Calculated properties

| Compound | Symmetry | System | Method | Result |
|---|---|---|---|---|
| Cu2Ga9Sc3 | C2/m | Y atom occupying a Sc lattice site (next to 2 Cu and 10 Ga), substitution level 1/6 | r2SCAN meta-GGA | lattice constant a 10.58 Å; lattice constant b 11.79 Å; lattice constant c 4.043 Å; mean distance from the doped site to its 12 nearest neighbours 3.036 Å; change in volume per atom 1.508 % |
| Rb2NaNbOF5 | I4mm | Cl substituting for F (4-fold site), 1 in 20 | r2SCAN meta-GGA | lattice constant a 6.242 Å; lattice constant c 8.541 Å; mean distance from the doped site to its 2 nearest neighbours 2.448 Å; change in volume per atom 3.630 % |
| PdTi | P2_1/m | - | DFT (PBEsol) | lattice constant a 2.753 Å; lattice constant b 4.522 Å; lattice constant c 4.848 Å; density 8.500 g/cm³; mean distance to the nearest neighbour 2.675 Å; mean distance from Pd to its 11 nearest neighbours 2.752 Å |
| Al2O3 | Cm | - | HSE06 hybrid DFT | lattice constant a 14.18 Å; lattice constant b 8.732 Å; lattice constant c 11.23 Å |
| Sr4PbS5 | I4/mmm | Sb substituting for S (next to 6 Sr), 1 in 25 | r2SCAN meta-GGA | lattice constant a 4.283 Å; lattice constant c 30.36 Å; mean distance from the doped site to its 6 nearest neighbours 3.188 Å; change in volume per atom 1.567 % |
| BeSe4Zn3 | P-43m | As atom occupying a Se lattice site, substitution level 1/16 | r2SCAN meta-GGA | lattice constant a 5.538 Å; mean distance from the doped site to its 4 nearest neighbours 2.348 Å; change in volume per atom -0.122 % |
| Cu3Ni3S8 | R-3m | Au atom occupying a Cu lattice site (6-fold site), substitution level 1/6 | r2SCAN meta-GGA | lattice constant a 6.793 Å; lattice constant c 16.82 Å; mean distance from the doped site to its 6 nearest neighbours 2.451 Å; change in volume per atom 1.980 % |
| fergusonite GdO4Ta | C2/c | P atom occupying an O lattice site (3-fold site), substitution level 1/16 | DFT (PBEsol) | lattice constant a 7.054 Å; lattice constant b 11.23 Å; lattice constant c 5.130 Å; mean distance from the doped site to its nearest neighbour 2.418 Å; change in volume per atom 3.723 % |
| Ta5Ti3C8 | C222 | - | r2SCAN meta-GGA | lattice constant a 6.241 Å; lattice constant b 8.831 Å; lattice constant c 6.248 Å |
| CoGaHfNi | F-43m | Ge atom occupying a Ga lattice site, substitution level 1/8 | r2SCAN meta-GGA | lattice constant a 6.044 Å; mean distance from the doped site to its 8 nearest neighbours 2.609 Å; change in volume per atom 0.047 % |
| C4CrHf4Ti | C2/m | - | r2SCAN meta-GGA | lattice constant a 15.21 Å; lattice constant b 3.183 Å; lattice constant c 5.575 Å |
| Hf3N7Zr4 | R3 | P atom occupying a N lattice site (site 2 of 3), substitution level 1/14 | r2SCAN meta-GGA | lattice constant a 8.637 Å; lattice constant c 8.003 Å; mean distance from the doped site to its 6 nearest neighbours 2.448 Å; change in volume per atom 3.732 % |
| AgNCO | P21/m | Cr substituting for Ag, 1 in 8 | r2SCAN+rVV10 | lattice constant a 3.265 Å; lattice constant b 6.089 Å; lattice constant c 5.631 Å; mean distance from the doped site to its 2 nearest neighbours 2.033 Å; change in volume per atom -0.259 % |
| LaSeTeTl | R3m | S atom occupying a Te lattice site, 7.69% S doping | HSE06 hybrid DFT | lattice constant a 4.519 Å; lattice constant c 23.76 Å; mean distance from the doped site to its 6 nearest neighbours 3.221 Å; change in volume per atom -0.890 % |
| PtPd9Zn2 | P4/mmm | Ni substituting for Pd (site 1 of 4), 1 in 36 | r2SCAN meta-GGA | lattice constant a 3.878 Å; lattice constant c 11.65 Å; mean distance from the doped site to its 12 nearest neighbours 2.728 Å; change in volume per atom -0.374 % |
| cubic perovskite O3SiSr | - | Na atom occupying a Sr lattice site, substitution level 1/8 | r2SCAN meta-GGA | lattice constant a 3.644 Å; mean distance from the doped site to its 12 nearest neighbours 2.571 Å; change in volume per atom -1.111 % |